Calculations on cubic Pb2SmAl3O8 (Pn-3m, #224) with r²SCAN yield an average QTAIM atomic volume of Pb of 25.3 Å3, an average QTAIM atomic volume of Sm of 15.5 Å3, an average QTAIM atomic volume of Al of 3.5 Å3 and an average QTAIM atomic volume of O of 17.3 Å3.
Calculations on orthorhombic HoMnSi (Pnma, #62) with r²SCAN yield an average QTAIM atomic volume of Ho of 16.6 Å3, an average QTAIM atomic volume of Mn of 15.7 Å3 and an average QTAIM atomic volume of Si of 24.0 Å3.
With r²SCAN, we obtain for orthorhombic SrMg4Ag (Pmma, #51) an average QTAIM atomic volume of Sr of 23.5 Å3, an average QTAIM atomic volume of Mg of 19.2 Å3 and an average QTAIM atomic volume of Ag of 56.1 Å3.
Calculations on monoclinic C4H14F6N2O6P2U2 (P21/c, #14) with r2SCAN+rVV10 yield an average QTAIM atomic volume of F of 14.6 Å3.